Relaxed structures from a DFT study of Ga on Hf's site near the interface of amorphous HfO2 on amorphous In3GaZn2O8

They can include metastable forms and reference structures, such as a clean host or a free molecule. Learned potentials proposed many of the starting structures, and made any amorphous part.

A periodic cell (Ga11Hf39In30O160Zn20, charge +1), relaxed in r2SCAN:
260
Lattice="11 0 0 0 11 0 0 0 26.6804" pbc="T T T"
O 7.759 0.703 0.106
In 1.732 9.149 0.219
O 4.297 5.502 0.348
O 4.965 10.929 0.536
Ga 1.137 4.16 0.733
O 3.447 8.118 0.743
O 0.635 2.385 0.948
O 10.706 5.314 0.888
In 9.576 1.703 0.971
Zn 5.211 1.79 1.044
O 0.372 7.762 1.109
O 7.022 5.27 1.492
O 8.918 7.195 1.544
Zn 6.956 7.426 1.524
O 7.454 9.444 1.516
In 9.65 9.295 1.775
In 4.821 9.397 1.941
O 0.709 10.183 1.854
In 1.857 0.933 1.991
In 3.697 6.343 2.134
Zn 7.225 0.282 2.199
O 1.941 4.824 2.248
O 3.589 2.126 2.346
In 8.941 5.183 2.312
Ga 0.734 6.398 2.351
O 9.229 0.312 2.477
O 6.514 2.245 2.485
Zn 5.948 4.061 2.473
O 9.362 3.155 2.788
O 5.364 7.52 2.783
O 3.121 10.359 2.916
O 2.132 7.249 3.224
Zn 3.156 3.608 3.548
O 4.637 4.922 3.54
O 5.819 10.641 3.482
O 10.569 5.853 3.679
In 1.556 9.158 3.663
Zn 4.285 0.774 3.754
Zn 7.827 2.389 3.95
O 10.305 9.057 3.87
O 0.725 1.495 3.998
In 0.035 3.651 4.12
O 7.966 5.613 4.239
In 10.055 0.178 4.443
In 5.801 6.561 4.684
In 9.266 7.368 4.702
O 8.094 0.677 4.94
O 7.302 8.087 4.854
O 1.932 3.797 5.039
In 6.692 9.952 5.304
O 3.567 1.416 5.372
O 7.097 3.095 5.644
O 9.814 3.698 5.733
O 3.883 6.919 5.686
O 1.871 9.19 5.7
Ga 8.098 4.664 5.882
In 1.611 1.505 6.124
In 2.672 5.32 6.335
O 4.753 9.764 6.26
O 10.848 0.204 6.393
O 6.332 5.494 6.379
Ga 3.397 8.495 6.514
O 9.912 8.041 6.551
Ga 4.263 0.466 6.831
Zn 5.535 3.598 6.901
Zn 0.375 9.274 6.921
In 7.665 1.442 6.951
O 7.48 10.372 7.193
O 5.589 1.594 7.384
O 8.83 5.414 7.442
O 1.021 5.633 7.481
O 3.855 4.224 7.563
In 10.582 4.083 7.735
O 2.73 0.417 7.804
O 0.887 2.384 7.92
Ga 9.155 7.157 7.943
O 9.101 2.349 8.092
Zn 6.425 6.079 8.194
O 2.894 8.154 8.263
In 10.415 0.664 8.521
O 7.538 7.62 8.745
O 6.368 4.101 8.808
O 0.524 9.827 8.806
Zn 1.476 6.812 8.998
In 7.046 9.742 9.105
Zn 2.167 2.024 9.347
O 10.413 7.078 9.29
Zn 5.421 1.34 9.401
In 2.676 9.896 9.46
In 4.353 4.499 9.618
O 4.955 10.417 9.577
O 7.289 1.191 9.7
O 9.093 10.073 9.709
In 8.03 3.364 9.771
O 10.042 4.293 9.815
O 5.303 6.458 9.824
O 4.017 2.48 9.905
O 2.664 5.707 10.24
Ga 10.53 8.859 10.246
O 10.466 1.256 10.498
O 2.318 0.516 10.705
O 1.33 8.077 10.693
Ga 9.798 5.965 10.795
In 7.022 7.117 11.024
In 3.78 7.268 11.062
In 8.578 0.586 11.241
O 1.669 3.02 11.191
O 8.007 5.302 11.177
O 6.641 9.148 11.163
O 9.164 7.715 11.34
In 10.621 3.077 11.606
O 3.534 9.208 11.593
Ga 5.141 10.177 11.565
O 8.507 2.719 11.767
Zn 0.789 0.431 11.851
In 3.562 1.963 11.947
O 4.066 4.127 12.082
In 2.036 4.847 12.119
O 10.817 9.742 12.077
O 5.427 0.929 12.237
O 10.872 5.287 12.185
O 5.378 6.814 12.534
In 1.349 8.387 12.787
Zn 8.059 4.249 12.903
O 8.089 10.749 13.046
In 9.14 8.84 13.116
O 10.803 1.544 13.152
O 2.557 6.628 13.23
Ga 4.994 5.15 13.263
O 2.576 1.022 13.564
O 5.193 9.89 13.68
O 6.399 4.124 13.787
O 10.709 7.547 13.889
O 1.208 3.961 13.965
Zn 5.858 8.086 13.989
O 7.712 7.732 14.055
Hf 6.352 0.447 14.227
O 9.192 4.647 14.422
Hf 10.972 5.63 14.397
Zn 3.363 10.401 14.352
Zn 9.736 0.76 14.664
Hf 1.15 2.064 14.705
O 2.22 8.803 14.703
O 4.316 5.322 15
O 5.182 1.954 15.08
O 8.059 0.426 15.422
Hf 3.121 7.005 15.352
O 0.447 10.985 15.384
Zn 8.273 6.74 15.552
O 10.387 2.458 15.68
O 4.876 8 15.668
Hf 5.816 3.905 15.758
O 1.471 5.938 15.879
O 2.425 2.421 16.246
O 5.817 10.789 16.186
O 9.98 5.984 16.289
O 3.074 10.763 16.306
O 7.477 2.804 16.39
O 6.978 5.441 16.378
Hf 9.222 3.914 16.451
Hf 1.32 9.78 16.665
Hf 4.32 1.242 16.849
O 7.616 7.953 17.042
Hf 5.791 8.954 17.203
Hf 7.772 0.925 17.345
O 4.677 3.406 17.34
O 2.506 7.853 17.323
O 10.785 8.311 17.376
O 0.076 4.108 17.633
Hf 0.612 6.439 17.693
O 9.476 10.702 17.681
Hf 1.946 3.314 17.947
O 5.915 1.28 18.331
O 8.58 4.632 18.265
Hf 7.047 6.032 18.346
Hf 9.017 8.824 18.326
O 9.176 2.055 18.377
O 5.273 7.393 18.416
O 4.465 9.897 18.541
O 7.203 10.034 18.509
O 1.252 10.693 18.491
O 3.323 1.896 18.685
O 2.144 5.171 18.756
O 0.834 2.147 19.185
Hf 10.435 0.558 19.3
Hf 3.526 8.144 19.289
Hf 5.222 3.018 19.434
O 5.935 4.849 19.366
Hf 9.996 3.665 19.505
O 10.632 5.835 19.541
O 8.322 7.194 19.477
O 1.405 7.699 19.706
O 9.982 9.491 20.005
Hf 5.886 10.714 20.038
Hf 2.475 0.652 20.084
O 6.767 2.451 20.545
O 4.478 1.019 20.742
Hf 1.466 5.779 20.662
O 3.559 6.634 20.664
O 2.706 9.666 20.7
O 8.682 4.487 20.812
O 9.813 1.93 20.858
O 0.637 0.17 21.043
O 5.13 9.078 20.974
O 4.223 3.674 21.111
O 0.445 3.994 21.152
Hf 9.242 6.367 21.152
Hf 0.681 9.062 21.187
O 7.387 10.752 21.307
O 2.278 1.925 21.723
O 0.051 7.002 21.877
Hf 7.397 3.499 22.058
Hf 4.334 5.467 22.143
O 7.979 7.692 22.05
Hf 0.343 2.128 22.162
O 6.34 5.218 22.351
Hf 4.136 2.099 22.626
O 2.226 5.632 22.55
Hf 3.9 9.079 22.577
Hf 8.165 9.624 22.638
O 1.942 8.537 22.802
O 10.178 9.454 22.783
O 8.77 5.487 23.104
O 4.098 10.984 23.12
O 6.096 2.299 23.286
O 4.839 7.296 23.299
O 8.592 2.827 23.574
O 4 4.038 23.576
Hf 7.134 6.705 23.697
O 0.745 0.63 23.776
Hf 1.295 6.863 23.826
O 0.223 3.134 24.037
Ga 9.763 4.327 24.2
O 7.136 8.742 24.174
O 8.566 10.981 24.256
O 3.297 1.844 24.638
Hf 10.47 10.281 24.658
O 10.802 5.888 24.809
O 6.093 0.079 24.927
Hf 7.338 1.713 24.876
O 3.74 9.11 24.867
O 5.723 5.653 25.008
O 2.703 6.388 25.101
O 0.528 8.479 25.218
Hf 4.112 0.032 25.25
Hf 1.264 1.832 25.373
Hf 4.141 4.077 25.53
O 8.213 6.678 25.475
Hf 4.417 7.274 25.604
O 8.784 4.249 25.873
O 10.646 0.713 26.066
O 5.615 2.812 26.097
O 2.213 3.649 26.063
Hf 7.265 9.758 26.062
O 8.521 2.874 26.24
O 9.306 9.157 26.213
Zn 7.069 5.187 26.29
Hf 10.007 7.078 26.278
O 2.304 0.198 26.43
O 5.981 8.2 26.592

A periodic cell (Ga11Hf39In30O160Zn20, charge +1), relaxed in HSE06:
260
Lattice="11 0 0 0 11 0 0 0 26.6804" pbc="T T T"
O 5.06 3.307 0.118
In 1.714 9.18 0.242
O 4.274 5.818 0.346
O 4.965 10.961 0.527
Ga 0.964 4.17 0.732
O 3.477 8.278 0.743
In 9.521 1.797 0.87
O 10.51 5.283 0.857
O 0.568 2.385 1.018
O 0.462 7.663 1.061
Zn 4.92 1.742 1.185
O 7.028 5.396 1.482
Zn 6.942 7.503 1.502
O 7.425 9.611 1.463
O 8.923 7.319 1.606
In 9.594 9.379 1.768
O 0.651 10.154 1.842
Zn 5.72 4.072 1.953
In 4.772 9.502 1.993
In 1.695 0.952 2.115
O 1.898 4.927 2.115
In 3.676 6.5 2.155
Zn 7.177 0.388 2.25
O 9.217 0.403 2.428
O 6.464 2.264 2.43
In 8.881 5.244 2.359
Ga 0.733 6.419 2.397
O 3.411 2.099 2.496
O 9.306 3.212 2.794
O 5.361 7.633 2.787
O 3.02 10.384 2.953
O 2.107 7.3 3.269
O 4.65 4.975 3.36
Zn 3.114 3.758 3.465
O 5.726 10.697 3.527
O 10.534 5.888 3.675
In 1.479 9.177 3.7
Zn 4.149 0.775 3.87
Zn 7.675 2.485 3.921
O 10.247 9.119 3.879
O 0.639 1.48 4.079
In 10.965 3.656 4.154
O 7.966 5.657 4.289
In 9.939 0.219 4.44
In 5.787 6.533 4.633
In 9.212 7.418 4.686
O 7.25 8.114 4.833
O 7.992 0.703 4.902
O 1.879 3.961 4.912
In 6.618 9.953 5.314
O 3.45 1.376 5.499
O 7.067 3.116 5.675
O 3.846 6.908 5.661
O 1.829 9.227 5.722
O 9.776 3.712 5.765
Ga 8.068 4.681 5.915
In 1.517 1.302 6.204
In 2.624 5.32 6.326
O 4.706 9.757 6.285
O 10.723 0.137 6.408
O 6.302 5.519 6.362
Ga 3.357 8.477 6.504
O 9.884 7.961 6.551
Ga 4.221 0.435 6.922
In 7.624 1.443 6.926
Zn 5.506 3.598 6.913
Zn 0.31 9.225 6.937
O 7.438 10.381 7.186
O 5.558 1.581 7.389
O 8.781 5.357 7.505
O 1.002 5.566 7.517
O 3.839 4.266 7.552
In 10.561 4.029 7.75
O 2.686 0.334 7.884
O 0.84 2.309 7.922
Ga 9.138 7.096 7.957
O 9.065 2.301 8.084
Zn 6.384 6.062 8.191
O 2.837 8.129 8.239
In 10.325 0.61 8.548
O 7.52 7.598 8.736
O 6.342 4.084 8.82
O 0.459 9.795 8.815
Zn 1.471 6.771 9.016
In 7.024 9.704 9.088
O 10.392 7.041 9.305
Zn 5.419 1.333 9.417
Zn 2.135 1.947 9.359
In 2.617 9.809 9.507
In 4.321 4.477 9.602
O 4.982 10.404 9.557
O 7.28 1.23 9.737
O 9.044 10.055 9.723
In 8.011 3.348 9.772
O 10.021 4.245 9.819
O 5.283 6.422 9.844
O 3.988 2.463 9.896
O 2.663 5.688 10.267
Ga 10.493 8.827 10.255
O 10.434 1.212 10.512
O 2.31 0.456 10.729
O 1.309 8.085 10.689
Ga 9.788 5.922 10.801
In 7.013 7.079 10.995
In 3.801 7.195 11.149
O 6.624 9.093 11.143
O 1.653 2.979 11.188
O 8.002 5.28 11.178
In 8.54 0.579 11.252
O 9.151 7.681 11.34
O 3.558 9.155 11.547
Ga 5.146 10.143 11.536
In 10.614 3.034 11.598
O 8.516 2.706 11.773
Zn 0.763 0.391 11.851
In 3.558 1.926 11.929
O 4.054 4.085 12.096
In 2.034 4.797 12.115
O 10.801 9.699 12.092
O 5.412 0.887 12.224
O 10.874 5.242 12.176
O 5.42 6.755 12.556
In 1.327 8.332 12.781
Zn 8.052 4.218 12.912
O 8.063 10.703 13.024
In 9.132 8.807 13.105
O 10.829 1.522 13.161
O 2.602 6.608 13.173
Ga 4.988 5.099 13.277
O 2.611 1.009 13.561
O 5.204 9.861 13.675
O 6.395 4.083 13.801
O 10.71 7.496 13.865
O 1.237 3.943 13.959
Zn 5.882 8.06 13.986
O 7.74 7.759 14.118
Hf 6.37 0.41 14.214
Zn 3.375 10.374 14.337
O 9.195 4.617 14.428
Hf 10.977 5.587 14.387
Zn 9.793 0.746 14.704
Hf 1.195 2.039 14.692
O 2.234 8.769 14.668
O 4.33 5.3 15.011
O 5.219 1.918 15.099
Hf 3.145 6.997 15.35
O 8.088 0.431 15.397
O 0.501 10.966 15.402
Zn 8.298 6.708 15.571
O 10.443 2.452 15.667
O 4.902 7.974 15.675
Hf 5.836 3.881 15.774
O 1.493 5.922 15.839
O 2.47 2.375 16.237
O 5.876 10.76 16.193
O 10.017 5.947 16.277
O 3.126 10.718 16.296
O 7.498 2.79 16.396
O 6.988 5.421 16.394
Hf 9.257 3.873 16.452
Hf 1.376 9.745 16.673
Hf 4.357 1.205 16.853
O 7.651 7.916 17.078
Hf 5.826 8.924 17.204
Hf 7.798 0.901 17.324
O 4.688 3.374 17.347
O 2.52 7.824 17.292
O 10.816 8.282 17.39
O 0.141 4.096 17.617
Hf 0.658 6.409 17.664
O 9.489 10.672 17.675
Hf 2.015 3.296 17.923
O 5.957 1.257 18.338
O 9.251 2.052 18.285
O 8.64 4.627 18.25
Hf 9.054 8.798 18.34
Hf 7.095 6.007 18.356
O 5.318 7.375 18.43
O 4.507 9.879 18.528
O 7.234 10.01 18.521
O 1.298 10.667 18.487
O 3.371 1.876 18.688
O 2.192 5.156 18.733
O 0.904 2.128 19.155
Hf 10.494 0.545 19.25
O 5.985 4.805 19.343
Hf 3.614 8.125 19.354
Hf 5.258 2.987 19.45
Hf 10.061 3.641 19.462
O 10.697 5.83 19.529
O 8.381 7.166 19.5
O 1.49 7.686 19.736
O 10.019 9.479 20.01
Hf 5.905 10.688 20.026
Hf 2.51 0.663 20.098
O 6.819 2.433 20.546
Hf 1.533 5.753 20.645
O 4.52 1.016 20.741
O 9.862 1.904 20.748
O 3.614 6.571 20.672
O 2.731 9.683 20.723
O 8.732 4.464 20.77
O 5.099 9.024 20.911
O 0.665 0.165 21.021
O 0.477 3.966 21.112
Hf 9.316 6.305 21.134
O 4.299 3.668 21.153
Hf 0.73 9.051 21.176
O 7.349 10.646 21.363
O 2.316 1.916 21.741
O 0.111 6.948 21.889
Hf 7.471 3.492 22.034
Hf 0.345 2.106 22.121
O 8.059 7.575 22.087
Hf 4.382 5.467 22.214
O 6.393 5.211 22.373
O 2.259 5.586 22.544
Hf 3.918 9.099 22.572
Hf 8.242 9.505 22.608
Hf 4.173 2.124 22.654
O 1.981 8.501 22.795
O 10.258 9.392 22.772
O 4.172 0.005 23.122
O 8.804 5.316 23.148
O 6.186 2.321 23.304
O 8.829 2.631 23.308
O 4.861 7.349 23.262
O 4.067 4.016 23.635
O 0.776 0.598 23.744
Hf 7.203 6.613 23.749
Hf 1.331 6.825 23.808
O 0.351 3.115 23.959
Ga 9.885 4.237 24.217
O 7.266 8.667 24.196
O 8.648 10.862 24.198
Hf 7.572 1.613 24.634
Hf 10.562 10.233 24.636
O 3.307 1.83 24.654
O 10.857 5.845 24.835
O 3.728 9.149 24.825
O 6.147 0.13 24.922
O 5.692 5.755 25.001
O 2.813 6.306 25.027
Hf 4.135 0.05 25.246
O 0.578 8.447 25.217
Hf 1.295 1.8 25.339
O 8.278 6.449 25.526
Hf 3.881 4.369 25.591
Hf 4.472 7.397 25.609
O 7.739 3.436 25.68
O 9.168 3.415 25.883
O 10.657 0.723 26.013
O 2.025 3.707 26.032
Hf 7.329 9.818 26.026
O 9.343 9.135 26.215
Zn 6.976 5.124 26.296
Hf 10.032 7.049 26.312
O 2.296 0.18 26.394
O 6.066 8.262 26.525
O 7.892 0.873 26.604

A periodic cell (Ga11Hf39In30O160Zn20, charge -1), relaxed in HSE06:
260
Lattice="11 0 0 0 11 0 0 0 26.6804" pbc="T T T"
O 4.357 5.813 0.338
In 1.714 9.249 0.277
O 5.041 0.058 0.527
Ga 0.834 4.099 0.74
O 3.471 8.298 0.722
In 9.659 1.862 0.935
O 10.528 5.437 0.972
Zn 5.088 1.896 1.095
O 0.378 7.838 1.16
O 7.077 5.296 1.37
Zn 6.907 7.366 1.358
O 7.428 9.727 1.446
O 8.841 7.383 1.647
In 9.61 9.424 1.79
In 1.931 0.965 1.882
O 0.623 2.613 1.925
In 4.892 9.523 1.929
O 0.703 10.259 1.907
O 1.948 5.093 1.963
In 3.652 6.559 2.108
Zn 7.225 0.454 2.285
Zn 5.905 4.153 2.317
O 3.576 2.171 2.426
In 8.899 5.288 2.376
Ga 0.721 6.476 2.408
O 9.241 0.447 2.474
O 6.451 2.309 2.51
O 5.399 7.63 2.745
O 9.182 3.233 2.792
O 3.129 10.419 2.898
Zn 3.026 3.841 3.25
O 2.109 7.381 3.276
O 4.622 5.046 3.409
O 5.773 10.721 3.542
O 10.501 5.989 3.689
In 1.53 9.284 3.675
Zn 4.203 0.849 3.832
O 10.248 9.134 3.892
Zn 7.753 2.471 3.966
In 0.009 3.373 4.005
O 0.64 1.314 4.342
O 7.889 5.642 4.252
In 9.927 0.15 4.513
In 5.768 6.575 4.64
In 9.22 7.42 4.648
O 1.861 4.008 4.751
O 7.992 0.696 4.943
O 7.262 8.105 4.891
In 6.613 9.949 5.311
O 3.451 1.306 5.5
O 7.066 3.107 5.694
O 9.805 3.695 5.652
O 3.818 6.906 5.665
O 1.828 9.312 5.734
Ga 8.091 4.667 5.859
In 2.592 5.266 6.217
In 1.509 1.105 6.26
O 4.722 9.707 6.321
O 6.304 5.521 6.351
O 10.621 0.015 6.535
O 9.885 7.903 6.549
Ga 3.329 8.469 6.497
Ga 4.24 0.402 6.905
In 7.609 1.427 6.945
Zn 5.501 3.603 6.869
Zn 0.293 9.159 6.963
O 7.412 10.365 7.203
O 5.549 1.573 7.397
O 3.825 4.259 7.492
O 8.794 5.294 7.474
O 1.014 5.492 7.491
In 10.563 3.956 7.669
O 2.723 0.276 7.915
O 0.833 2.231 7.927
Ga 9.135 7.03 7.938
O 9.061 2.295 8.075
Zn 6.353 6.048 8.17
O 2.799 8.098 8.23
In 10.284 0.558 8.568
O 7.524 7.545 8.74
O 6.322 4.074 8.813
O 0.462 9.744 8.862
Zn 1.465 6.707 8.977
In 7.017 9.649 9.084
O 10.391 7 9.292
Zn 5.41 1.31 9.408
Zn 2.119 1.909 9.359
In 4.293 4.452 9.537
In 2.606 9.764 9.519
O 5.006 10.379 9.576
O 7.276 1.238 9.736
In 8.008 3.34 9.749
O 9.021 10.021 9.735
O 10.021 4.212 9.795
O 5.255 6.406 9.833
O 3.974 2.442 9.89
O 2.65 5.632 10.246
Ga 10.487 8.779 10.254
O 10.407 1.175 10.521
O 2.303 0.422 10.738
O 1.312 8.011 10.703
Ga 9.781 5.879 10.778
In 6.989 7.034 10.986
In 3.763 7.152 11.149
O 1.633 2.937 11.184
O 7.989 5.244 11.169
O 6.633 9.053 11.157
In 8.507 0.558 11.257
O 9.142 7.636 11.328
O 3.564 9.124 11.526
Ga 5.152 10.109 11.541
In 10.595 3.003 11.588
Zn 0.744 0.355 11.843
O 8.499 2.684 11.77
In 3.549 1.897 11.923
O 4.03 4.044 12.117
In 2.017 4.756 12.103
O 10.783 9.659 12.077
O 5.409 0.862 12.229
O 10.859 5.207 12.163
O 5.402 6.728 12.556
In 1.302 8.292 12.776
Zn 8.018 4.182 12.911
O 8.051 10.677 13.034
O 2.593 6.57 13.145
In 9.104 8.771 13.086
O 10.816 1.483 13.154
Ga 4.955 5.077 13.283
O 2.608 0.984 13.559
O 5.195 9.836 13.676
O 6.37 4.076 13.82
O 10.683 7.461 13.85
O 1.218 3.905 13.943
Zn 5.858 8.029 14
O 7.72 7.736 14.127
Hf 6.344 0.401 14.226
Zn 3.362 10.35 14.337
O 9.181 4.559 14.413
Hf 10.95 5.55 14.369
O 2.229 8.749 14.622
Zn 9.782 0.706 14.706
Hf 1.182 2.006 14.685
O 4.296 5.292 15.013
O 5.194 1.906 15.115
Hf 3.11 6.994 15.347
O 8.061 0.458 15.392
O 0.482 10.924 15.396
O 10.44 2.423 15.649
Zn 8.27 6.709 15.604
O 4.876 7.963 15.691
Hf 5.796 3.893 15.798
O 1.468 5.891 15.8
O 2.451 2.343 16.231
O 9.991 5.933 16.241
O 5.859 10.748 16.197
O 3.112 10.688 16.294
O 7.458 2.806 16.394
Hf 9.247 3.835 16.439
O 6.918 5.451 16.405
Hf 1.359 9.721 16.703
Hf 4.324 1.189 16.868
O 7.627 7.921 17.101
O 2.431 7.817 17.226
Hf 5.797 8.921 17.228
Hf 7.768 0.912 17.324
O 4.614 3.387 17.35
O 10.769 8.275 17.405
O 0.149 4.116 17.579
Hf 0.634 6.4 17.636
O 9.441 10.676 17.68
Hf 2.038 3.316 17.906
O 9.254 2.097 18.181
O 8.64 4.667 18.206
O 5.93 1.269 18.333
Hf 7.086 6.016 18.378
Hf 9.026 8.798 18.388
O 5.298 7.392 18.464
O 4.49 9.896 18.543
O 7.201 10.019 18.548
O 1.277 10.673 18.479
O 3.353 1.874 18.695
O 2.178 5.186 18.709
O 0.902 2.148 19.11
Hf 10.486 0.574 19.209
O 5.968 4.794 19.319
Hf 10.062 3.689 19.419
Hf 5.227 2.991 19.477
O 10.697 5.887 19.507
O 8.35 7.175 19.544
Hf 3.642 8.162 19.472
O 1.538 7.739 19.791
O 10.016 9.495 20.012
Hf 2.464 0.723 20.147
Hf 5.875 10.71 20.053
O 6.805 2.422 20.529
O 9.814 1.954 20.622
Hf 1.541 5.782 20.649
O 8.7 4.486 20.718
O 3.641 6.542 20.674
O 4.488 1.048 20.75
O 2.692 9.758 20.792
O 5.032 9.03 20.928
O 0.594 0.206 21.008
O 0.452 4.002 21.039
O 4.278 3.696 21.165
Hf 9.325 6.292 21.189
Hf 0.698 9.088 21.22
O 7.291 10.589 21.405
O 2.245 1.949 21.767
O 0.119 6.974 21.892
Hf 7.523 3.45 22.024
Hf 0.198 2.154 22.109
O 8.105 7.571 22.153
Hf 4.414 5.502 22.267
O 6.429 5.212 22.402
O 2.253 5.632 22.551
Hf 3.866 9.158 22.642
Hf 4.131 2.173 22.676
Hf 8.208 9.502 22.694
O 10.233 9.403 22.818
O 1.942 8.549 22.855
O 4.193 0.06 23.135
O 8.879 2.344 23.081
O 8.905 5.273 23.152
O 6.176 2.387 23.282
O 4.731 7.382 23.286
O 0.592 0.694 23.726
O 4.034 4.068 23.663
O 0.337 3.273 23.821
Hf 7.326 6.542 23.834
Hf 1.321 6.832 23.848
O 7.234 8.642 24.255
O 8.619 10.848 24.295
Ga 9.847 4.254 24.545
Hf 7.613 1.726 24.613
O 3.214 1.854 24.586
Hf 10.533 10.249 24.708
O 6.157 0.23 24.941
O 10.872 5.892 24.937
O 3.753 9.23 24.858
O 5.758 5.811 24.998
O 2.799 6.319 25.074
Hf 1.143 1.958 25.243
Hf 4.144 0.149 25.268
O 8.172 3.599 25.253
O 0.589 8.491 25.258
Hf 3.892 4.362 25.636
O 8.322 6.45 25.594
Hf 4.5 7.41 25.58
Hf 7.315 9.925 26.052
O 10.859 0.612 26.188
O 10.617 3.186 26.217
Zn 6.918 4.69 26.22
O 9.325 9.183 26.247
O 2.197 3.527 26.296
Hf 10.02 7.109 26.386
O 2.382 0.288 26.5
O 5.337 3.256 26.454
O 7.98 1.043 26.598
O 6.02 8.36 26.574
